Simulation summary

Cs3PbO3I in P6_3/m was studied in mBJ, where its theoretical band gap in mBJ equals 3.18 eV. Within mBJ, calcium metaborate in C2 is found to have a theoretical band gap in mBJ of 7.68 eV.